Calculated properties

Within DFT-PBEsol, Sn2CdMgSb4 (space group I-4, No. 82) is found to have a lowest optical phonon at the zone centre (negative if imaginary) of 33.31 cm⁻¹.
CGe3Si8 (space group P3m1, No. 156) was studied in DFT-PBEsol, where its volume equals 19.0 Å³/atom.
Mo5Ta3 (space group P-4m2, No. 115) was studied in EAM (force field) (remark: without LO-TO splitting), where its highest zone-center phonon equals 251 cm-1.
Within WC, SrRuIrS6 (space group P312) (remark: doubtful: it includes the strain energy of another functional's geometry) is found to have a formation energy of -0.57 eV/atom.